Calculated properties

Formula; Space group; System; Method; Remark; Result; measured
hexagonal diamond silicon; P63/mmc; (10-10) surface, 10.0 Å layer with hydrogen surface passivation; DFT-PBEsol; -; surface formation energy with respect to the bulk and H2 molecules 0.189 J m-2; -
Ta2ZrC3; P21/m; (100) surface, film thickness 16.6 Å; r2SCAN+D3(BJ)-ATM; -; workfunction 3.53 eV; -
ordered Al0.25In0.75As0.5Sb0.5; Fmm2; -; DFT-PBEsol; -; formation energy from the elements -0.15 eV atom⁻¹; -
SnSSe; -; two-dimensional structure; MS2; -; "computed largest energy gap near the Fermi level 1.292 eV; computed gap between the highest occupied and lowest unoccupied levels 1.292 eV"; -
α′-Ag3In; Pm-3m; (111) surface, 9.6 Å film; DFT-PBEsol; -; specific surface energy 0.84 J m-2; -
Ti2MoWGe4Si4; C2; -; PET-MAD-S 1.6 (machine-learned potential); -; bulk modulus K 155 GPa; -
ordered Zr0.5Ti0.5GeSi; C2; (100) surface, film thickness 4.4 Å; DFT-r2SCAN; -; workfunction 3.99 eV; -
ordered Ga0.6Al0.4As0.4Sb0.6; Cm; -; DFT-PBEsol; -; "harmonic average of the effective mass of holes over crystal directions 0.080 m₀; modulus of rigidity (Hill average) 33.93 GPa; E_VRH 85.38 GPa"; -
4H-tin diselenide; P63mc; biaxially strained by -3% in the (0001) plane; PBE+D3(BJ); -; "computed gap between the highest occupied and lowest unoccupied levels 0.180 eV; computed largest energy gap near the Fermi level 0.205 eV"; unstrained SnSe2 (phase not stated): band gap 1.0 eV (single crystal, indirect, forbidden transitions, optical absorption)
HfSiO4; Cmmm; -; HSE06@PBE; -; computed minimum direct energy gap 3.781 eV; -
W3Nb; Cmmm; (010) surface, film thickness 6.7 Å; DFT-PBE; -; workfunction 4.90 eV; -
La2Ti2O7 (lanthanum dititanate); Cmc21; Nb replacing Ti (site 2 of 2), sublattice concentration 1/8; DFT-r2SCAN; -; substitution energy E_sub 1.94 eV; -
matlockite (PbFCl); P4/nmm; (100) surface, film thickness 10.2 Å; DFT-PBEsol; -; "average nearest-neighbour interatomic distance 2.592 angstrom; slab thickness between the outermost nuclei 8.170 angstrom; separation of the closest pair of atoms 2.293 angstrom"; -
α-magnesium antimonide; -; neutral Sb monovacancy, calculated in a cell of 30 atoms; B3LYP; doubtful; total spin magnetic moment of the cell 1 μ_B; -
NiAs-type BiNi; P63/mmc; (10-10) surface, 10.7 Å film; PW91; -; computed band-gap energy 0.00 eV; bulk BiNi (B8_1, P63/mmc): band gap 0 eV (a metal, no gap)
ordered MnSi0.5Ge0.5; P21; -; SevenNet-l3i5 (machine-learned potential); -; bulk modulus K 154 GPa; -
Ge5Si; P3m1; neutral Si vacancy, 24-atom cell, Ge-rich; AM05; doubtful; formation enthalpy 2.16 eV; -
Al6Te2SSe3; -; two-dimensional structure; PBEsol+D3(BJ); doubtful: it includes the strain energy of another functional's geometry; mixing energy relative to isostructural Al2TeSe and Al2SSe sheets -15.1 meV per atom; -
ZnGeO3 (zinc metagermanate); C2/m; -; DFT-PBE; -; formation energy from the elements -1.46 eV atom⁻¹; -
Ni2B (dinickel boride); I4/mcm; (100) surface, film thickness 9.9 Å; DFT-r2SCAN; -; N(E) within ~0.2 eV of EF 0.663 states/eV per atom; -
CdI2-type hafnium disulfide; -; two-dimensional structure, 1 ML; HSE06@PBE; -; CBM depth below vacuum 4.75 eV; -
Sn3MgO4; Amm2; -; vdW-DF; -; me* 0.32 m₀; -
CuOsZr2; P4/mmm; -; DFT-PBE; -; formation energy from the elements -0.34 eV atom⁻¹; -
Ir2RhAl3; P-3m1; -; DFT-PBE; doubtful; N(E) within ~0.4 eV of EF 0.299 states/eV per atom; -
CoOsSb4; P2/m; -; DFT-PBEsol; doubtful; N(E) within ~0.2 eV of EF 0.180 states/eV per atom; -
InGaZnO4 (IGZO); R3m; (11-20) surface, film thickness 8.4 Å; DFT-PBE; -; CBM depth below vacuum 4.76 eV; -
NaSb; P21/c; -; DFT-PBEsol; -; separation of the closest pair of atoms 2.861 angstrom; -
WMoAl10; P312; neutral Al vacancy (site 2 of 5), 36-atom cell, from the pure elements; DFT-PBEsol; -; formation enthalpy 1.98 eV; -
wurtzite boron nitride; -; neutral N monovacancy, 48-atom supercell, N-rich conditions; SevenNet-l3i5 (machine-learned potential); -; formation enthalpy 5.89 eV; -
NiSb2; Pnnm; (100) surface, 5.2 Å film; DFT (LDA); -; N(E) within ~0.2 eV of EF 0.752 states/eV per atom; -
W3CrTa4N8; P3m1; -; PET-OMat-S (machine-learned potential); -; "highest Γ-point phonon frequency of the simulation cell 595.0 1/cm; E_mix (ref. TaWN2 and TaCrN2, both P-6m2) -14.53 meV per atom"; -
ordered GaTe0.25Se0.25S0.5; P3m1; neutral antisite Ga on the Te sublattice, 32-site supercell, all Δμ = 0 relative to the elemental phases; r2SCAN+D3(BJ); doubtful: it includes the strain energy of another functional's geometry; formation enthalpy 2.39 eV; -